First-principles data

At the r2SCAN level, B19 NbPt shows a d_max from Pt to its first coordination shell of 2.900 Å.
At the r2SCAN level, MoPt2-type WPt2 (pressurized to 8 GPa) shows a d_max from Pt to its first coordination shell of 2.789 Å and a ΔV/V0 of -2.375 %.